Calculated properties

At the DFT (PBEsol) level, RbBiSTe [R3m] shows a heat of formation of -0.70 eV atom⁻¹.
At the MACE-MPA-0 (machine-learned potential) level, SrH2PbO2BrCl [Cm] shows a heat of formation of -1.74 eV atom⁻¹.
At the DFT (PBEsol) level, ordered Hf0.5Zr0.5B [P4/mmm] shows a heat of formation of -0.41 eV atom⁻¹.
According to DFT (PBEsol), Zn3Al [Cmmm] has a heat of formation of 0.02 eV atom⁻¹.